BiLuO$_3$ (P3m1); DFT-PBE; crystal density: 10.05 g/cm³; mean nearest-neighbour (NN) spacing: 2.296 Å; lattice constant a: 3.703 Å; c-axis length: 6.011 Å; avg. NN distance at the Bi site (7 neighbors): 2.482 Å